PBEsol run on CaAsP in Pna2_1, orthorhombic finished: harmonic average of the effective mass of holes over crystal directions = 1.519 m0
HSE06 run on MgMnW2O8 in P2, monoclinic, 120° magnetic spiral finished: calculated electronic band gap = 2.75 eV
HSE06 run on ScAgNiGa in P63mc (remark: doubtful: it includes the strain energy of another functional's geometry) finished: E_form = -0.44 eV per atom
PBEsol run on Mn3Ir4Ga in Pmmm, orthorhombic (remark: doubtful; without LO-TO splitting) finished: highest Γ-point phonon frequency = 248 1/cm